Formula	Case	Method	Remark	Result
hydroxylated monoclinic ZrO2 (-111) surface with a bridging OH density of 4.5 nm⁻²	reaction BuPO3H2 → O2P(OH)Bu* + H* (by O-H scission; BuPO3H2 = butylphosphonic acid), A = 1.33 nm² per cell	ωB97M-V//r²SCAN+rVV10	r2SCAN+rVV10 missed its lab check on barriers; a lower path may exist; includes a rearrangement of the surface	activation barrier from the adsorbed state 0.02 eV
Cl-covered Si(111)	reaction GeCl2(g) + Cl* → GeCl3* (insertion in a surface bond) at a surface Si atom, 1.15 nm² cell	HSE06-D3(BJ)//r²SCAN+rVV10 with a CCSD(T) cluster correction	not checked against measurements	activation energy from the adsorbed state 1.69 eV; transition-state energy relative to the separated reactants 1.33 eV; energy barrier in the reverse direction 0.89 eV; maximum cumulative rise in energy from any state to a later one on the reaction profile, net of any dips 1.69 eV
H-terminated Si(001)-(2×1) with one subsurface Ge atom directly below the reaction site	reaction SiH4(g) + H* → SiH3* + H2(g) (exchange with a surface group; the molecule's Si atom gives one of its own H atoms to the leaving group, and takes the surface's) at a surface Si atom, A = 2.36 nm² per surface cell	rev-vdW-DF2//r²SCAN+rVV10	not checked against measurements; a lower path may exist	activation energy from the adsorbed state 2.29 eV; transition-state energy relative to the separated reactants 2.09 eV; reverse activation energy from the adsorbed products 2.33 eV; effective energy barrier including the desorption step (largest climb from any state to any later state) 2.29 eV
α-cristobalite SiO2(101) with 4.9 single silanols per nm²	reaction O-H* + NbCl5 → O-NbCl4* + HCl (first ligand exchange), 1.63 nm² cell	r²SCAN+rVV10	this method missed its lab check on barriers	activation energy from the adsorbed state 0.54 eV; transition-state energy relative to the separated reactants -0.54 eV; reverse barrier (from an intermediate) 0.51 eV; overall Ea (max. rise from any state to a later state, incl. desorption) 0.59 eV
a-Ta2O5 surface, OH coverage 4.7 nm⁻²	reaction O-Hf(NEtMe)3* + H2O → O-Hf(NEtMe)2(OH)* + HNEtMe (co-reactant's ligand exchange; following O-H* + Hf(NEtMe)4 → O-Hf(NEtMe)3* + HNEtMe; the grafted Hf is bonded to one O and one OH of the surface), A = 1.27 nm² per surface cell	ωB97M-V//r²SCAN+rVV10	r2SCAN+rVV10 missed its lab check on barriers; a barrierless path may exist; a higher saddle may lie on the way; one patch of a glass that a learned potential made	activation energy from the adsorbed state 0.59 eV; transition-state energy relative to the separated reactants -0.18 eV; reverse activation energy from the adsorbed products 1.09 eV; effective energy barrier including the desorption step (largest climb from any state to any later state) 1.06 eV
β-Si3N4(0001) substrate with reactive-site densities of 6.0 NH2/nm² and 6.0 NH/nm²	reaction N-H* + Si2H6 → N-SiH3* + SiH4 (first ligand exchange), A = 1.50 nm² per surface cell	HSE06-D3(BJ)//r²SCAN+rVV10	r2SCAN+rVV10 missed its lab check on barriers	activation energy from the adsorbed state 1.22 eV; transition-state energy relative to the separated reactants 0.78 eV; reverse activation energy from the adsorbed products 1.76 eV; effective energy barrier including the desorption step (largest climb from any state to any later state) 1.22 eV
hydroxylated m-HfO2(001) (7.6 bridging OH nm⁻²)	reaction O-H* + O-Hf(NMe2)3* → (O)2Hf(NMe2)2* + HNMe2 (later ligand exchange; following O-H* + Hf(NMe2)4 → O-Hf(NMe2)3* + HNMe2; the grafted Hf is bonded to two O and one OH of the surface), A = 1.06 nm² per surface cell	ωB97M-V//r²SCAN+rVV10	r2SCAN+rVV10 missed its lab check on barriers	Ea 0.59 eV; reverse activation energy from the adsorbed products 1.29 eV; effective energy barrier including the desorption step (largest climb from any state to any later state) 1.41 eV
bare AlN(10-10)	etch step Br2(g) → Br (on 1 Al and 1 N) + Br (on 1 Al) (Br2 breaking its Br-Br bond), 0.93 nm² cell	rev-vdW-DF2//r²SCAN+rVV10	not checked against measurements; a lower path may exist	activation energy from the adsorbed state 0.09 eV; transition-state energy relative to the separated reactants -1.49 eV; back-reaction barrier 1.00 eV
amorphous Al2O3 with 7.2 OH per nm²	reaction O-H* + Mo(NtBu)2(NMe2)2 → O-Mo(NtBu)2(NMe2)* + HNMe2 (Mo(NtBu)2(NMe2)2 = bis(tert-butylimido)bis(dimethylamido)molybdenum) at a full inhibitor layer of butylphosphonic acid (bound by BuPO3H2 + OH* → PC4H10O3* + H2O; 5.4 per nm²), less one molecule per cell,, 1.11 nm² cell	HSE06-D3(BJ)//r²SCAN+rVV10	not checked against measurements; crowded by its periodic images; from a constrained structure, not a true saddle; one patch of a glass that a learned potential made; the reference layer relaxed to a lower form; the slab has a lower form	activation barrier from the adsorbed state 8.85 eV